Calculated properties

interstitial H in amorphous In-Ga-Zn oxide (In:Ga:Zn = 1:3:6), 154-atom sample no. 2
functional: r²SCAN + transition-state theory
remark: a learned potential made the glass; not checked against measurements
H/D isotope effect on diffusivity (D_H/D_D) at 100 °C: 1.5

interstitial H in amorphous InGaZnO4, 168-atom sample no. 7
functional: r²SCAN + transition-state theory
remark: a learned potential made the glass; not checked against measurements
H/D isotope effect on diffusivity (D_H/D_D) at 100 °C: 3.8
H/D isotope effect on diffusivity (D_H/D_D) at 200 °C: 2.9
H/D isotope effect on diffusivity (D_H/D_D) at 300 °C: 2.4
H/D isotope effect on diffusivity (D_H/D_D) at 400 °C: 2.1

interstitial H in amorphous In-Hf oxide (In:Hf = 5:1), 155-atom sample no. 5
functional: r²SCAN + transition-state theory
remark: a learned potential made the glass; not checked against measurements
H/D isotope effect on diffusivity (D_H/D_D) at 100 °C: 2.1
H/D isotope effect on diffusivity (D_H/D_D) at 200 °C: 2.0
H/D isotope effect on diffusivity (D_H/D_D) at 300 °C: 1.8
H/D isotope effect on diffusivity (D_H/D_D) at 400 °C: 1.7